Simulation summary

gas-phase dissociative electron attachment e⁻ + AlH(NHtBu) → Al(NHtBu) + H⁻
functional: CCSD(T)//ωB97X-D3(BJ)
remark: not checked against measurements
thermochemical onset at 0 K: 1.04 eV

monoclinic zirconium(IV) oxide, rhodium at the zirconium position (RhZr), net spin 2 μB at charge +1 and 1 μB at charge 0
functional: HISS
remark: the host also self-traps holes; such values missed their lab check
vertical transition energy for radiative hole capture, initial charge state 0: 0.32 eV
E_abs for hole photoemission to the valence band from q = +1 (vertical): 2.24 eV